Calculated properties

Formula & Symmetry & Functional & Remark & Energy of mixing from Os4Ga and Co4Ga in the I4/m structure [meV/atom] \\
\hline
monoclinic Co$_2$Os$_2$Ga & Cm & WC & doubtful: it includes the strain energy of another functional's geometry & -10.52 \\